| formula | space group | theory | bulk modulus [GPa] |
|---|---|---|---|
| Sn$_{12}$V$_5$S$_{22}$ | No. 2 | r2SCAN+rVV10 | 39 |
| Pr$_2$HfS$_5$ | No. 62 | r2SCAN meta-GGA | 83 |
| NbPt | No. 47 | r2SCAN meta-GGA | 231 |
| MgNi | No. 227 | r2SCAN meta-GGA | 83 |
| Li$_7$Zn$_2$P | No. 160 | DFT (PBEsol) | 36 |
| KRu$_2$S$_2$ | No. 139 | r2SCAN meta-GGA | 70 |
| InTe$_3$ | No. 63 | r2SCAN+rVV10 | 39 |
| Na$_{25}$ZrNb$_7$O$_{32}$ | No. 1 | r2SCAN meta-GGA | 74 |